First-principles data

compound & symmetry & system & theory & remark & result \\
\hline
Pt$_{2}$BaSb$_{2}$ & C2/m, no. 12 & - & DFT-r2SCAN & - & volume 24.4 Å³/atom \\
CrLiBr$_{4}$ & P2/m, no. 10 & two-dimensional structure, 2-layer-thick film & PBEsol+DMFT & - & calculated bandgap 1.60 eV \\
Ni$_{8}$N(111) & Fm$\bar{3}$m, no. 225 & film thickness 4.1 Å & optPBE-vdW & doubtful: it includes the strain energy of another functional's geometry & E$_{surf}$ 2.00 J/m² \\
Fe$_{2}$SrBaO$_{6}$ & P4/mmm, no. 123 & - & MS-B86bl & - & DOS near E$_{F}$ (about ±0.4 eV) 0.202 states/eV per atom; degree of spin polarisation around E$_{F}$ -14.28 %; maximum site-projected spin moment 3.198 μB \\
ZnPd$_{6}$Co & P4/mmm, no. 123 & neutral Vac$_{Co}$, 32-atom supercell & DFT-r2SCAN & - & DOS near E$_{F}$ (about ±0.4 eV) 0.890 states/eV per atom; degree of spin polarisation around E$_{F}$ -21.78 %; total spin magnetic moment of the cell 11.29 μB; maximum site-projected spin moment 2.308 μB \\
PdRhAs(100) & P4/nmm, no. 129 & film thickness 7.7 Å & DFT-r2SCAN & - & E$_{surf}$ 1.35 J/m² \\
MgAlGaS2Se2 & P1 & - & DFT-PBEsol & - & harmonic average of the effective mass of holes over crystal directions 1.201 m_0; enthalpy of mixing ΔH$_{mix}$ from the P1 end members MgGa$_{2}$S$_{2}$Se$_{2}$ and MgAl$_{2}$S$_{2}$Se$_{2}$ 0.632 meV per atom \\
MoTaS$_{2}$Te$_{2}$ & Pm, no. 6 & two-dimensional structure, number of layers: 1 & r2SCAN+rVV10 & - & energy of cleavage 0.45 J/m² \\